formula; space group; system; functional; remark; result
amorphous In-Ga-Zn oxide (In:Ga:Zn = 2:3:1); -; Ga atom (bonded to 4 O at 1.77 to 1.86 Å), defect-free, quenched sample 2; LAK on r²SCAN geometries; "such values missed their lab check; a learned potential made the glass; the sign means little, as η is near 1"; ⁷¹Ga quadrupole coupling C_Q (eQV_zz/h) 14.2 MHz
bare, unpassivated (0001) surface of the α polymorph of Al2O3; -; "Si atom (in C3H9OSi; bonded to O and 2 C, and to O of the surface) of reacted SiMe3(OMe) (split into C3H9OSi (on Al and O) and CH3 (on Al)), coverage 0.73 per nm²"; HSE06 ΔSCF on r²SCAN+rVV10 geometries; "not checked against measurements; other products may be lower"; core-level Si 2p3/2 binding-energy shift (relative to Si bonded to O and 3 C in gaseous SiMe3(OMe)) 0.93 eV
symmetric tilt grain boundary on the (1 0 11) plane about the [010] axis in MoSi2 (C11b structure); -; -; r²SCAN; -; distance from the centre of the largest interstitial void to the nearest atomic nucleus 2.12 Å
Se diffusion along the Σ9 (221)[1-10] symmetric tilt grain boundary in fcc Ag; -; -; r²SCAN; this method missed its lab check; "activation energy for diffusion along [1-10] (including any defect formation energy) 0.57 eV; activation energy for diffusion along [11-4] (including any defect formation energy) 0.89 eV; minimum activation energy over directions, referenced to bulk diffusion -0.64 eV; lowest grain-boundary diffusion activation energy relative to bulk, including the segregation energy -0.97 eV"
N on O's site in amorphous In-Ga oxide (In:Ga = 1:5); -; at an O site originally bonded to Ga at 1.91 Å, Ga at 2.06 Å, Ga at 2.07 Å, In at 2.33 Å, Fermi level at the conduction band minimum, against ½N2 and ½O2; r²SCAN; "a learned potential made the glass; not checked against measurements, and a related check on crystals missed; one site in one model"; "energy required to form the defect in charge state +1 6.20 eV; energy required to form the defect in charge state -1 3.33 eV"
dissociation of adsorbed CH2NH into adsorbed CHNH and H on the Co/Si-terminated CoSi2(110) surface; -; -; rev-vdW-DF2; -; "transition-state C–H bond length for the bond being broken 1.55 Å; ν_imag of the transition state (magnitude, slab frozen) 682 cm^-1; Bader charge on the adsorbate in the transition state (net) -1.23 e; ZPE correction to the forward barrier -0.16 eV"
adsorbed Ni(CH3CH(CH3)NCHCHNC(CH3)CH3) fragment on the mixed Ni–Si-terminated (111) facet of NiSi; -; -; optB88-vdW//rev-vdW-DF2; the same calculation in rev-vdW-DF2 missed its lab check; formation energy w.r.t. Ni(s) + CH4(g) + NH3(g) + H2(g) 5.28 eV
Al(N(CH3)2)(hfac) adsorbed on Al-terminated θ-CuAl2(001); -; hfac: hexafluoroacetylacetonate; RPBE//rev-vdW-DF2; the same calculation in rev-vdW-DF2 missed its lab check; formation energy (against Al(s), CH4(g), NH3(g), H2O(g), HF(g) and H2(g)) 10.85 eV
clean (101) facet of anatase-phase TiO2; -; ordered monolayer of the thiol C12H26S (R-SH → RS* + H*, R = dodecyl, H* on a surface anion), 5.17 molecules per nm², 2 per cell; optB88-vdW on rev-vdW-DF2 geometries; "this kind of calculation missed its lab check; such changes were mostly too negative; protons moved, so the layer isn't quite the equation's product"; WF shift vs. uncoated substrate (flat-band vacuum-level step) -1.30 eV
2H-tungsten disulphide; -; Al in an interstitial position (Al_i); r²SCAN+rVV10; -; "Bader charge of the Al atom in charge state +3 2.36 e; Bader charge of the Al atom in charge state +2 2.19 e; Bader charge of the Al atom in charge state +1 2.00 e"
Zr3Al; No. 221; 0.2 at.% excess Al; r²SCAN + transition-state theory with r²SCAN vibrations; "this method missed its lab check on diffusion in compounds; leaves out a mechanism that could be faster; a lower path may exist"; "activation energy for net-transport (not tracer) diffusion of Zr at 300 °C 2.97 eV; base-10 logarithm of the net-transport diffusion coefficient of zirconium, as distinct from its tracer value, in cm²/s at 100 °C -41.6; base-10 logarithm of the net-transport diffusion coefficient of zirconium, as distinct from its tracer value, in cm²/s at 300 °C -27.7; base-10 logarithm of the net-transport diffusion coefficient of zirconium, as distinct from its tracer value, in cm²/s at 400 °C -23.8; Arrhenius prefactor of the net-transport (non-tracer) diffusivity of Zr 0.03 cm²/s; ΔV* for Zr diffusion (net transport, not tracer) 0.63 atomic volumes"
a-HfO2; -; reaction Hf-O + H2 → Hf-H + H-O of one molecule with one Hf-O bond, at one 1.91 Å bond picked for a low product, with the attacked Hf bonded to 6 O, and the leaving O to 2 Hf at an angle of 140° to the bond; r²SCAN on r²SCAN+rVV10 geometries; "barely checked against measurements; a learned potential made the glass; other bonds change too; probably about 0.2 eV too low, to judge by coupled cluster on molecules; the search is unsure in glasses with a metal; the attacked bond doesn't fully break"; reaction barrier measured from the free molecule and the empty glass 1.82 eV
β-Si3N4(0001) bearing 6.0 NH2 groups and 6.0 NH groups per nm²; -; "reaction N-SiH2(NHtBu)* + NH3 → N-SiH2(NH2)* + tBuNH2 (co-reactant's ligand exchange; following N-H* + SiH2(NHtBu)2 → N-SiH2(NHtBu)* + tBuNH2; the grafted Si is bonded to one NH of the surface), 1.50 nm² cell"; rev-vdW-DF2//r²SCAN+rVV10; r2SCAN+rVV10 missed its lab check on barriers; "Ea (relative to the adsorbed state) 1.38 eV; transition-state energy relative to the separated reactants 1.03 eV; ΔE‡_rev (adsorbed products) 1.46 eV; overall reaction barrier, maximum energy rise from any state to a subsequent state, including product desorption 1.38 eV"
amorphous Ga2O3; -; "Ga atom (neighbours O at 1.86, 1.87, 1.88 and 1.88 Å; nearest metal Ga at 3.18 Å; 4.46 Å from the defect) at an O vacancy (charge +1; the missing O was bonded to 3 Ga; nearest metals Ga at 1.7 Å, Ga at 2.0 Å, Ga at 2.8 Å, Ga at 3.1 Å and Ga at 3.4 Å)"; LAK on r²SCAN geometries; "a learned potential made the glass; it may ionize in a larger cell; this form is never the stable one in HSE06"; "Ns↑ − Ns↓ in the atom's PAW sphere 0.006 electrons; spin-up minus spin-down p occupancy of the atom's PAW sphere 0.002 electrons; spin-up minus spin-down d occupation in the atom's PAW sphere 0.000 electrons"
bare Ru(0001) versus amorphous SiO2 with 4.1 OH per nm²; -; "initial uptake of tricarbonyl(trimethylenemethane)ruthenium after the inhibitor 1-hexyne (100 Pa; a layer with a one-molecule gap in each cell wherever it stays), precursor at 10 Pa"; transition-state theory on r²SCAN+rVV10 (no better than guessing on published processes); "this method missed its lab check on sticking probabilities; first steps on ideal surfaces, not a film's selectivity; one patch of a glass that a learned potential made; the reference surface relaxed to a lower form; the slab has a lower form; this approach missed its lab check on selectivity; uptake on Ru(0001) is rough"; log10 of the relative uptake rate on Ru(0001) versus SiO2 at 150 °C -20.7
amorphous oxide with a metal composition of In:Ga:Zn = 1:1:4; -; "Ga atom (bonded to 4 O; 3.44 Å from the defect) at interstitial H (charge -1; as a hydroxyl; nearest metals Zn at 2.4 Å, Zn at 2.4 Å, Ga at 3.1 Å, In at 3.4 Å and Ga at 3.4 Å)"; r²SCAN; "such values missed their lab check; a learned potential made the glass; metals trap two of the electrons, and in HSE06 such forms are almost never as stable as charge +1"; "⁷¹Ga quadrupole coupling C_Q (eQV_zz/h) 25.6 MHz; EFG asymmetry parameter η 0.20"
bare Mo(110); -; etch step CH3F(g) → CH3 (on 3 Mo) + F (on 3 Mo) (CH3F breaking its C-F bond), 1.12 nm² cell; transition-state theory on r²SCAN+rVV10; "not checked against measurements; its electronic state is in doubt"; "lg(k/s⁻¹) at 25 °C, reactant already adsorbed 0.2; lg(k/s⁻¹) at 250 °C, reactant already adsorbed 5.4; lg(k/s⁻¹) at 600 °C, reactant already adsorbed 8.3"
pair of neutral In and Hf atoms in vacuum; -; lowest electronic state found, relative to the separate atoms; scalar-relativistic CCSD(T); "not checked against measurements; lacks spin-orbit coupling, which matters here; less sure, as one determinant describes the pair poorly"; "V(r = 1.8 Å) 10.29 eV; V(r = 2.2 Å) 0.898 eV"
dissociation of adsorbed AlH(CH3)I into Al(CH3)I* and H* on Al-terminated Al3Ti(110); -; -; optB88-vdW//rev-vdW-DF2; this method puts whole depositions too far uphill; energy change of the surface reaction, each species adsorbed on its own 0.03 eV
bare Ru(0001) surface; -; "Cl atom (bonded to Hf, and to Ru of the surface; one of 3 alike) of intact adsorbed HfCl4, coverage 0.99 per nm²"; PBEsol ΔSCF on r²SCAN+rVV10 geometries; not checked against measurements; Cl 2p3/2 BE shift (after adding the work function of the surface without adsorbates, reference: Cl attached to Hf in HfCl4 vapor) -2.35 eV
gas-phase dissociative electron attachment e⁻ + MoO(OMe) → Mo(OMe)⁻ + O; -; -; r²SCAN-D4//ωB97X-D3(BJ); not checked against measurements; thermodynamic threshold energy at 0 K 6.30 eV
amorphous oxide with a metal composition of In:Ga:Zn = 4:1:1; -; "In atom (bonded to 5 O; to 4 O without the defect; 3.89 Å from the defect) at an O vacancy holding one H (charge -1; as H on metal; the missing O was bonded to 4 In; nearest metals In at 1.8 Å, In at 2.0 Å, In at 2.6 Å, In at 2.8 Å and In at 3.4 Å)"; HSE06 on r²SCAN geometries; "such values missed their lab check, which had only other elements; a learned potential made the glass; it may ionize in a larger cell; metals trap two of the electrons, and in HSE06 such forms are almost never as stable as charge +1; the sign means little, as η is near 1"; ¹¹⁵In quadrupolar coupling constant C_Q 184 MHz
the gas-phase ion-pair formation e⁻ + [InH3]2 → InH3⁺ (as loosely held pieces) + InH3⁻ + e⁻; -; -; r²SCAN-D4//ωB97X-D3(BJ); not checked against measurements; thermodynamic threshold energy at 0 K 9.85 eV
bare MgO(100); -; "O atom (bonded to C, and to Mg of the surface; O-C 1.16 Å, O-surface Mg 2.35 Å; one of 2 alike) of intact adsorbed W(CO)6, coverage 0.71 per nm²"; r²SCAN on r²SCAN+rVV10 geometries; -; "Bader effective charge of oxygen in the ground state -1.22 e; final-state Bader charge of O, including the core-hole charge -0.74 e; Bader electrons gained by the adsorbate upon core-hole creation (overestimates the charge transfer) 0.15"